Computed values

Task: estimate the r²SCAN result for the Y-Ru-Au compound Y4Ru2Au (space group R-3m, no. 166).
Answer: reflectance at a wavelength of 450 nm 49 %, reflectance at a wavelength of 550 nm 54 %, reflectance at a wavelength of 633 nm 60 % and reflectance at a wavelength of 650 nm 61 %

Task: estimate the r²SCAN result for the Ba-Ir-Au-Zn compound Ba2IrAuZn6 (space group Fm-3m, no. 225).
Answer: reflectance at a wavelength of 450 nm 50 %, reflectance at a wavelength of 550 nm 44 %, reflectance at a wavelength of 633 nm 41 % and reflectance at a wavelength of 650 nm 41 %

Task: estimate the r2SCAN+rVV10 result for AuF (gold(I) fluoride) (space group P21/m, no. 11).
Answer: reflectance at a wavelength of 450 nm 32 %, reflectance at a wavelength of 550 nm 35 %, reflectance at a wavelength of 633 nm 35 % and reflectance at a wavelength of 650 nm 35 %

Task: estimate the r²SCAN result for the Sc-Mg-Ag compound ScMg2Ag (space group F-43m, no. 216).
Answer: reflectance at a wavelength of 450 nm 48 %, reflectance at a wavelength of 550 nm 48 %, reflectance at a wavelength of 633 nm 50 % and reflectance at a wavelength of 650 nm 52 %

Task: estimate the r²SCAN result for the Sr-Au-Zn compound Sr5Au5Zn2 (space group C2/m, no. 12).
Answer: reflectance at a wavelength of 450 nm 53 %, reflectance at a wavelength of 550 nm 52 %, reflectance at a wavelength of 633 nm 58 % and reflectance at a wavelength of 650 nm 60 %

Q: What does r2SCAN+U give for cobalt palladium oxide (Co2Pd2O7) (space group Fd-3m, no. 227)?
A: The reflectance at a wavelength of 450 nm is 39 %, the reflectance at a wavelength of 550 nm is 26 %, the reflectance at a wavelength of 633 nm is 23 % and the reflectance at a wavelength of 650 nm is 24 %.

Task: estimate the r²SCAN result for the W-Ni-Pt compound WNiPt3 (space group C2/c, no. 15).
Answer: reflectance at a wavelength of 450 nm 65 %, reflectance at a wavelength of 550 nm 63 %, reflectance at a wavelength of 633 nm 62 % and reflectance at a wavelength of 650 nm 62 %

Q: What does r²SCAN give for the Ni-Cu-Sn compound NiCu4Sn (space group Pmmn, no. 59)?
A: The reflectance at a wavelength of 450 nm is 58 %, the reflectance at a wavelength of 550 nm is 63 %, the reflectance at a wavelength of 633 nm is 64 % and the reflectance at a wavelength of 650 nm is 64 %.